Computed values

We ran r2SCAN+rVV10 on CaGa2Cl8 (space group C2/c) and found that its enthalpy of formation is -1.79 eV atom⁻¹.
When La6Ni2Ru (space group P2_1/c) is calculated with r2SCAN meta-GGA, the enthalpy of formation is -0.20 eV atom⁻¹.
When NaLiBe2F6 (space group C2/c) is calculated with r2SCAN meta-GGA, the enthalpy of formation is -3.35 eV atom⁻¹.
We ran r2SCAN meta-GGA on Sr2Ir3PdGe4 (space group P-4m2) and found that its enthalpy of formation is -0.66 eV atom⁻¹.
When Y4MgCu (space group F-43m) is calculated with r2SCAN meta-GGA, the enthalpy of formation is -0.11 eV atom⁻¹.
We ran r2SCAN meta-GGA on Mg3NiIn3Ge2 (space group P-62m) and found that its enthalpy of formation is -0.14 eV atom⁻¹.
We ran r2SCAN meta-GGA on MnRh4Al3 (space group Pmmm) and found that its enthalpy of formation is -1.02 eV atom⁻¹.
When Ti2TaP (space group Cmcm) is calculated with r2SCAN meta-GGA, the enthalpy of formation is -0.85 eV atom⁻¹.